Calculated properties

PBEsol on r2SCAN+rVV10 geometries predicts that a free-standing ZrO2 slab (parent phase: polar orthorhombic Pca21, orientation: (100), cation layers: 6) (1×2 surface cell, polar axis c, bare, 1 La and 1 F replacing Zr and O respectively per 51 Å² cell, dopants in the outermost cation layer) (remark: the same calculation in r2SCAN+rVV10 missed its lab check; the doped film is only metastable) has a segregation energy relative to the film center (negative if favorable) of -1.898 eV per La.